Calculations on VW2B2 (P4/mbm) with MS0 yield an average DOS within approximately ±0.4 eV of the Fermi level of 0.407 states/eV per atom.

Calculations on Au3In5Sb (Imm2) with r2SCAN+D3(BJ) yield an average DOS within approximately ±0.2 eV of the Fermi level of 0.299 states/eV per atom.

Calculations on KMgAgSe2 (P2/c) with PBEsol yield a hole eff. mass (directional harmonic avg.) of 0.575 m0, a GH of 4.99 GPa, a Young's modulus E in the Hill approximation of 13.75 GPa, a maximum phonon frequency at Γ (simulation cell) of 339.1 1/cm and a Voigt-Reuss-Hill Poisson ratio ν_VRH of 0.378.

Calculations on Mo substituting for V in ZrVRh6 (P4/mmm) (1 in 4) with HSE06 yield an average DOS within approximately ±0.4 eV of the Fermi level of 0.453 states/eV per atom.

With r2SCAN, we obtain for NbWSiC3 (P3m1) an average DOS within approximately ±0.4 eV of the Fermi level of 0.385 states/eV per atom.

With PBEsol, we obtain for the (11-20) surface plane of Gadox (GOS) (5.7-Å-thick slab) a mean nearest-neighbor separation of 2.321 angstrom, a slab thickness d between the centres of the outermost atoms of 4.006 angstrom and a smallest interatomic separation of 2.166 angstrom.

With MS2, we obtain for GaAl3As2Sb2 (Pm) an E_form of -0.35 eV/atom.

With r2SCAN, we obtain for Si substituting for Al (next to 6 Al and 6 Ta) in TiTa5Al2C4 (P3m1) (1 in 8) a cell parameter a of 3.096 angstrom, a cell parameter along the c axis of 18.91 angstrom, an average bond length at the dopant site (12 nearest neighbors) of 2.945 angstrom and a change in cell volume per atom of -0.548 %.